PBE gives Br4 Cl2 Cs3 Rb3 (space group C2/m) a density of 3.23 g/cm³, an energy above competing phases of 9 meV/atom and a cohesive energy of 2.92 eV/atom. Measurements on Ba1 S3 Sn1 (monoclinic) find a density of 4.14 g/cm³ (experimental). r2SCAN+rVV10 gives Ba1 S3 Sn1 (space group C222_1) a density of 4.09 g/cm³ and a cohesive energy of 4.29 eV/atom. r2SCAN+rVV10 predicts that cubic perovskite barium ruthenate has a density of 7.42 g/cm³, an energy above competing phases of 23 meV/atom, a cohesive energy of 5.58 eV/atom and a states at Fermi level of 0.24 per eV per atom. PBE gives Cd1 Cl4 Cr1 (space group I4_1md) a density of 3.31 g/cm³, an energy above competing phases of 65 meV/atom and a cohesive energy of 2.80 eV/atom. PBEsol predicts that Sb3 Sc5 Zn1 (space group P6_3/mcm) has a density of 5.85 g/cm³ and a states at Fermi level of 1.09 per eV per atom. r2SCAN predicts that Co2 Fe2 Ge1 (space group R-3m) has a density of 8.63 g/cm³, an energy above competing phases of 54 meV/atom, a cohesive energy of 4.66 eV/atom and a states at Fermi level of 0.44 per eV per atom. PBE predicts that Li7ZnSi (space group P3m1) has a density of 1.67 g/cm³, an energy above competing phases of 15 meV/atom, a cohesive energy of 2.04 eV/atom and a states at Fermi level of 0.39 per eV per atom. r2SCAN predicts that Ba2 Mo1 O6 Sr1 (space group I4/m) has a density of 5.85 g/cm³, an energy above competing phases of -14 meV/atom and a cohesive energy of 5.72 eV/atom. r2SCAN predicts that Ir2 Y3 (space group R-3) has a density of 9.23 g/cm³, an energy above competing phases of 13 meV/atom, a cohesive energy of 6.15 eV/atom and a states at Fermi level of 0.54 per eV per atom. PBEsol gives silver hexacyanocobaltate-II a density of 3.44 g/cm³. PBE gives B2 Ir1 Os4 Si1 Ta2 (space group P4/mbm) a density of 17.48 g/cm³, an energy above competing phases of -15 meV/atom, a cohesive energy of 7.92 eV/atom and a states at Fermi level of 0.22 per eV per atom. r2SCAN predicts that Ba1 O6 Pb1 Ti2 (space group I4mm) has a density of 6.84 g/cm³ and a cohesive energy of 6.10 eV/atom. r2SCAN+U gives Cs1 F4 Mn1 (space group P1) a density of 3.63 g/cm³ and an energy above competing phases of 26 meV/atom. Experimentally, K2 Mn1 O12 V4 (P21/c) has a density of 2.85 g/cm³ (ronneburgite, single crystal, calculated from X-ray cell). r2SCAN+U predicts that K2 Mn1 O12 V4 (space group P2_1/c) has a density of 2.87 g/cm³ and an energy above competing phases of -8 meV/atom. PBE gives As1 Ba1 Be1 H1 (space group P3m1) a density of 4.98 g/cm³, an energy above competing phases of -99 meV/atom and a cohesive energy of 3.40 eV/atom. r2SCAN predicts that Li3Mn2NiP3 (space group P4/nmm) has a density of 3.38 g/cm³, an energy above competing phases of 53 meV/atom, a cohesive energy of 3.58 eV/atom and a states at Fermi level of 0.16 per eV per atom.